Calculated properties

low-density a-InGaZnO4 model with ρ = 5.24 g·cm⁻³, O atom (neighbours Zn at 2.06 Å (which has 3 O), In at 2.13 Å (5 O), In at 2.15 Å (6 O), In at 2.19 Å (5 O); 3.25 Å from the defect) at interstitial H (charge -1; as H on metal; nearest metals Zn at 1.6 Å, Zn at 1.7 Å, In at 3.3 Å, Zn at 3.4 Å and Zn at 3.4 Å) | HSE06 ΔSCF on r²SCAN geometries (remark: not checked against measurements; a learned potential made the glass; usually not the lowest form at this charge; without the cell's charged background, about 0.2 eV higher per unit of positive charge) | ΔEB(O 1s) with respect to the pristine-film O average -0.47 eV
alpha-quartz SiO2, As–As defect pair (As_Si–As_Si), charge +1, spin 1/2, about C1 symmetry, nucleus: O with 1 Si at 1.64 Å and 1 As at 1.71 Å, 1.71 Å from the atom with the most spin | PBEsol on HSE06 geometries (remark: this charge is never the stable one) | ¹⁷O Fermi contact term -40.2 MHz | ¹⁷O anisotropic HFCC A_aniso (A∥ = A_iso + 2A_aniso) -7.37 MHz | eQV_zz/h at the ¹⁷O nucleus -7.79 MHz | site spin magnetisation (Voronoi-cell integration) 0.041 electrons